| Formula | Case | Functional | Remark | Rh-C separation at the saddle point for the dissociating bond [angstrom] | ν‡ (magnitude of the imaginary frequency, fixed slab) [cm⁻¹] | Bader charge on the adsorbate in the transition state (net) [e] | ΔZPE‡ (forward) [eV] |
|---|---|---|---|---|---|---|---|
| reaction Rh(cod)(Cp)* → Rh(Cp)* + cod* on Rh(211) precovered with 11.2 H per nm² | 1.78 nm² cell, cod: 1,5-cyclooctadiene | rev-vdW-DF2 | DFT didn't follow the whole path | 3.09 | 42 | -0.19 | -0.16 |